Au3Li (Pm-3m) by PET-OMAD-S (machine-learned potential) → bulk modulus B 120 GPa
Mo4AlSe8 (F-43m) by DFT-r2SCAN → theoretical energy gap 0.00 eV
Al2PSb (P-4m2), +2.4% uniaxial strain along [100], other dimensions held by rev-vdW-DF2 (remark: without LO-TO splitting) → highest-frequency Γ mode without LO–TO splitting 366 1/cm
Cd3 Se2 Te2 Zn1 (P3m1) by Stillinger-Weber (force field) → wavenumber of the lowest-lying optical phonon at the Brillouin zone centre (negative if imaginary) 40.90 1/cm